First-principles data

| formula | system | theory | remark | result |
|---|---|---|---|---|
| methylated amorphous SiO2 (a model of SiOCH), with 2.8 Si-CH3 and 1.4 OH per nm² | reaction Co(CO)3(NO) → Co(CO)2(NO)* + CO, 1.45 nm² cell | r2SCAN+rVV10 | this method missed its lab check on barriers; one patch of a glass that a learned potential made; the slab may have a lower form | activation energy from the adsorbed state 1.53 eV; ΔE_TS (vs. separated reactants) 1.02 eV |
| bare Mo(110) | reaction Mo(PhEt)2 → C16H19Mo* + H* (by C-H scission; Mo(PhEt)2 = bis(ethylbenzene)molybdenum) at a full inhibitor layer of butanethiol (bound by BuSH → C4H9S* + ½ H2; 5.9 per nm²), 1.54 nm² cell | optB88-vdW//r2SCAN+rVV10 | not checked against measurements; from a constrained structure, not a true saddle; the inhibitors move aside, over an unknown barrier | activation energy from the adsorbed state 4.77 eV |
| clean Si(100)-p(2×2) with buckled dimers | reaction SiMe3(NMe2) → SiMe3* + NMe2* (dissociative adsorption), slab model with a 1.18 nm² lateral cell | r2SCAN+rVV10 | this method missed its lab check on barriers | activation barrier relative to the adsorbed state 0.83 eV; relative energy of the transition state (zero = separated reactants) -0.86 eV; reverse activation barrier E_a(rev) 1.66 eV |
| amorphous Al2O3 surface with an OH density of 7.2 nm⁻² | reaction O-H* + HfCp(OMe)3 → O-Hf(C5H5)(OMe)2* + MeOH (HfCp(OMe)3 = (cyclopentadienyl)trimethoxohafnium), 1.11 nm² of surface per supercell | HSE06-D3(BJ)//r2SCAN+rVV10 | r2SCAN+rVV10 missed its lab check on barriers; a lower path may exist; one patch of a glass that a learned potential made; the slab has a lower form | activation energy from the adsorbed state 0.27 eV; ΔE_TS (vs. separated reactants) -1.70 eV |
| otherwise H-covered Si(001)-2×1 | reaction Ge2H6(g) → GeH3* + GeH3* (dissociative adsorption) at neighbouring atoms of two dimers in one row (bare Ge and bare Ge), 2.36 nm² cell | HSE06-D3(BJ)//r2SCAN+rVV10 | r2SCAN+rVV10 missed its lab check on barriers | activation barrier relative to the adsorbed state 0.58 eV; relative energy of the transition state (zero = separated reactants) -0.10 eV; reverse activation barrier E_a(rev) 2.58 eV; ΔE‡_overall, largest rise from any state to a subsequent one 0.58 eV |
| bare TiN(100) | reaction Zr(NMe2)4 → C8H23N4Zr* + H* (by C-H scission, with the H going to the surface's N; Zr(NMe2)4 = tetrakis(dimethylamido)zirconium), 1.16 nm² cell | rev-vdW-DF2//r2SCAN+rVV10 | r2SCAN+rVV10 missed its lab check on barriers | activation energy from the adsorbed state 1.32 eV; ΔE_TS (vs. separated reactants) -1.34 eV |
| NH2/NH-terminated amorphous Si3N4 (4.3 NH2/nm², 4.3 NH/nm²) | reaction Hf(NMe2)4 → HfC8H24N4* (in which the surface's N-Si bond parts; Hf(NMe2)4 = tetrakis(dimethylamido)hafnium), 1.16 nm² of surface per supercell | r2SCAN+rVV10 | this method missed its lab check on barriers; its edge-sharing tetrahedra may be unusually reactive; one patch of a glass that a learned potential made; the adsorbed molecule has a nearly broken bond; the slab has a lower form | activation energy from the adsorbed state 1.32 eV |
| clean 2×1 surface of pseudomorphic Si0.75Ge0.25(001) with the Si in-plane lattice parameter (in-plane strain −1.0%) | reaction P (adatom) + Si (top layer) → P (top layer) + Si (adatom) (an adatom's exchange into the top layer), slab model with a 2.36 nm² lateral cell | r2SCAN+rVV10 | not checked against measurements; one random arrangement of the alloy | barrier height 1.22 eV; reverse activation barrier E_a(rev) 1.00 eV; ΔE‡_overall, largest rise from any state to a subsequent one 1.22 eV |